Formula & Space group & Case & experimental value & Functional & Remark & E_f [eV atom⁻¹] \\
\hline
RuBi₂ & #58 & - & - & PET-MAD-S 1.6 (machine-learned potential) & - & 0.07 \\
Nb₄BCTe₂ & #164 & - & - & DFT (PBE) & - & -0.45 \\
Bi₄S₃Te₃ & #160 & - & - & PET-OMat-S (machine-learned potential) & doubtful: it includes the strain energy of another functional's geometry & -0.28 \\
ScNbO4 & P-4m2 & - & - & DFT (PBE) & - & -2.94 \\
TaW2Mo2 & Cm & - & - & DFT (PBE) & doubtful: it includes the strain energy of another functional's geometry & -0.08 \\
Ba₃HfTi₂O₉ & #38 & - & - & TPSS & - & -3.29 \\
Eu₆Pt₁₃Al₄ & #229 & - & - & PBE+U & - & -0.91 \\
CoNi2Ge6 & Immm & - & - & DFT (PBEsol) & - & -0.23 \\
A15 Nb₃Ga & #223 & - & - & DFT (PBEsol) & - & -0.21 \\
Zr₄Si₅P₃ & #6 & - & - & DFT (PBE) & doubtful: it includes the strain energy of another functional's geometry & -0.74 \\
Ga₂GeSiO₇ & #8 & - & - & DFT (PBEsol) & - & -2.11 \\
Ta2C & Pbcn & - & Ta2C (P-3m1): formation enthalpy = -203 kJ/mol (298 K) & DFT (PBE) & doubtful: it includes the strain energy of another functional's geometry & -0.60 \\
GeSb2Te4 & I-4m2 & - & GeSb2Te4 (layered tetradymite-like, R-3m): formation enthalpy = -79.14 kJ/mol (298 K, silver-saturated, extrapolated from 455-505 K, EMF of galvanic cells) & DFT (PBE) & - & -0.01 \\
orthorhombic barium indate & - & - & - & DFT (PBEsol) & - & -2.13 \\
CrMoCN & #8 & - & - & DFT (PBEsol) & - & -0.22 \\
HfZrN₂ & #12 & atomic ordering with C2/m symmetry & - & rev-vdW-DF2 & doubtful: it includes the strain energy of another functional's geometry & -1.97 \\
CrAl₉Sn₃Si₅ & #189 & - & - & DFT (PBE) & - & 0.12 \\
TiTaC₂ & #160 & - & - & SevenNet-0 (machine-learned potential) & - & -0.22 \\
La2ScAlO6 & P4/mcc & - & - & DFT (PBEsol) & - & -3.50 \\
BiSbSTe₂ & #160 & - & - & PBEsol+D3(BJ) & doubtful: it includes the strain energy of another functional's geometry & -0.05 \\
Pb₃Zr₂SnO₉ & #6 & - & - & rSCAN & - & -2.39 \\
In₂Al₂PBi₃ & #25 & - & - & DFT (PBEsol) & - & 0.01 \\
MnCoPtNi & #47 & - & - & DFT-LDA & doubtful: it includes the strain energy of another functional's geometry & 0.00 \\
Zn₃Sb₂P₄ & #215 & - & - & rVV10 & doubtful: it includes the strain energy of another functional's geometry & 0.20 \\
Ag₂ScAlO₄ & #164 & - & - & r2SCAN meta-GGA & - & -2.28 \\
ZrHfC₂ & #123 & - & - & PET-OMat-S (machine-learned potential) & - & -0.96 \\
Ni5Au8Cu2 & Immm & - & - & DFT (PBE) & - & 0.06 \\
Ta₂NbSbO₁₀ & #25 & - & - & DFT (PBEsol) & - & -2.38 \\
TiMoCo & #46 & - & - & PW91 & doubtful: it includes the strain energy of another functional's geometry & -0.18 \\
PtCu4Al5 & C2/m & - & - & DFT (PBE) & - & -0.39 \\
InAlAsSb & #160 & - & - & DFT (PBE) & - & -0.17 \\
Al3PAs2 & I-4m2 & - & - & DFT (PBEsol) & - & -0.48 \\